Simulation summary

Q: What does PBEsol on rescaled r2SCAN geometries give for an additional Cl atom in a-W4N (in one cell, at the most stable site, with nearby atoms W 2.38, W 2.38, W 2.55, W 2.57, N 2.64, N 2.68, N 2.69, N 2.70 Å away, without zero-point energy) (remark: not checked against measurements; a learned potential made the glass)?
A: The dissolution energy per atom from gaseous Cl2 at the most stable site is 0.01 eV.

Task: estimate the r2SCAN+rVV10 result for a freestanding (001)-oriented Hf0.5Zr0.5O2 thin film 6 cation layers thick, cut from the ferroelectric orthorhombic Pca2_1 phase (polarization along c, alternating Hf and Zr planes, 1×2 surface cell, 2 × (OH⁻ on +P, H⁺ on −P), 2 La on Hf sites and 1 O vacancy per 53 Å² cell, dopants in the surface cation layer on the +P side) (remark: this method missed its lab check; includes a lasting rearrangement of the host; includes a rearrangement of a face with the dopants in the middle).
Answer: ΔE_seg referenced to the film's central layers (negative if exothermic) -0.975 eV per La

Task: estimate the optB88-vdW//rev-vdW-DF2 result for SiH3N(CH3)2(a) → N(CH3)2(a) + SiH3(a) on Si-terminated NbSi2(10-12) with 7.8 adsorbed CH3 per nm² (lateral cell area: 1.53 nm²) (remark: the same calculation in rev-vdW-DF2 missed its lab check on clean surfaces' barriers; the saddle has no imaginary mode on a rigid slab; the surface itself rearranges; the layer rearranges into a higher form than its reference, and a lower one may exist; may include a further rebuilding of the surface; it binds differently on the clean surface).
Answer: ΔETS relative to the clean surface (gas-phase reference for both) 2.35 eV

Q: What does r2SCAN+rVV10 give for a bilayer of MoSSe (Se-Mo-S from the bottom) on MoSSe (S-Mo-Se from the bottom) midway between AbA BcB and AbA CaC stacking (under -2% biaxial strain, stacking listed bottom to top, anions in uppercase) (remark: not checked against measurements)?
A: The ΔE_tot w.r.t. AbA BcB stacking is 11.98 meV per unit cell and the d_int (distance between the layers' facing atomic planes) is 3.441 Å.